Computed values

Cd3SSe2 (space group P31m), selenium-site arsenic (site 2 of 2), site fraction 1/12 by PBEsol (remark: doubtful) → total spin magnetic moment of the cell 0.215 Bohr magnetons, maximum local spin moment 0.036 Bohr magnetons
ThOHCl (space group R-3m), neutral vacancy on the chlorine sublattice, supercell of 32 atoms by r2SCAN+D3(BJ) → total spin magnetic moment of the cell 1 Bohr magnetons, maximum local spin moment 0.054 Bohr magnetons
BiNa3 (space group P-3c1), bismuth-site germanium, site fraction 1/6 by PBEsol → total spin magnetic moment of the cell 0.930 Bohr magnetons
Bi2Ba2Se5 (space group P-3m1), neutral bismuth-on-selenium antisite (next to 6 Ba), supercell of 36 atoms by r2SCAN+D3(BJ) → total spin magnetic moment of the cell 0.926 Bohr magnetons
Ge2Bi2S2Te3 (space group R3m), neutral Te vacancy (next to 6 Bi), 36-atom cell by r2SCAN → total spin magnetic moment of the cell 0.069 Bohr magnetons, maximum local spin moment 0.024 Bohr magnetons
BeTe (space group F-43m), Rh substituting for Be, 1 in 27 by r2SCAN → total spin magnetic moment of the cell 3 Bohr magnetons, maximum local spin moment 1.482 Bohr magnetons
In2FeSe4 (space group I-42m), iron-site silver, site fraction 1/5 by HSE12s → total spin magnetic moment of the cell 15 Bohr magnetons, maximum local spin moment 3.632 Bohr magnetons
zircon VScO4, vanadium-site palladium, site fraction 1/8 by LDA+U → total spin magnetic moment of the cell 1.001 Bohr magnetons, maximum local spin moment 0.367 Bohr magnetons
chalcopyrite AlAgSe2 (space group I-42d), silver-site ruthenium, site fraction 1/10 by r2SCAN → total spin magnetic moment of the cell 3 Bohr magnetons, maximum local spin moment 2.201 Bohr magnetons
GaNaGeO4 (space group I-4), gallium-site cadmium, site fraction 1/5 by WC → total spin magnetic moment of the cell 1 Bohr magnetons, maximum local spin moment 0.123 Bohr magnetons
ordered Mg1.5Cd0.5SnO4 (space group C2/m), tin-site aluminum, site fraction 1/4 by AK13 → total spin magnetic moment of the cell 1 Bohr magnetons, maximum local spin moment 0.216 Bohr magnetons
Li3NbO4 (space group I-43m), Mo substituting for Nb, 1 in 4 by LDA → total spin magnetic moment of the cell 1 Bohr magnetons, maximum local spin moment 0.652 Bohr magnetons
Tl2PdHg2Cl8 (space group C2/m), Ca substituting for Tl, 1 in 4 by r2SCAN → total spin magnetic moment of the cell 0.998 Bohr magnetons
stannite ZnCu2GeS4 (space group I-42m), zinc-site molybdenum, site fraction 1/5 by N12 (remark: doubtful: the moment doesn't fit the electron count, so bands are partly filled on this k-mesh) → total spin magnetic moment of the cell 1.275 Bohr magnetons, maximum local spin moment 0.740 Bohr magnetons
NiLa2O4 (space group Cmce), lanthanum-site barium, 25% Ba doping by vdW-DF2 → total spin magnetic moment of the cell 2.944 Bohr magnetons, maximum local spin moment 1.307 Bohr magnetons
SiO2 (space group P1), oxygen-site bromine (site 3 of 8), site fraction 1/32 by LDA → total spin magnetic moment of the cell 1 Bohr magnetons, maximum local spin moment 0.270 Bohr magnetons